Compound  Space group  System  Theory  Remark  Result
wurtzite AlN  P63mc  Ca on Al's site next to Zr on Al's site, charge +1, spin 1/2, about C1 symmetry, nucleus: Ca with 5 N at 2.16 to 2.76 Å, part of the defect, 2.19 Å from the atom with the most spin  PBEsol on HSE06 geometries  the sign means little, as η is near 1  C$_Q$(⁴³Ca) 2.74 MHz
wurtzite GaN  P6$_3$mc, no. 186  Ca$_{\mathrm{Ga}}$–H$_{\mathrm{i}}$ center, charge +1, spin 1/2, about C1 symmetry, nucleus: Ca with 4 N at 2.20 to 2.28 Å, part of the defect, 2.28 Å from the atom with the most spin  PBEsol on HSE06 geometries  -  C$_Q$(⁴³Ca) -1.26 MHz; net spin within the atom's Voronoi cell 0.026 electrons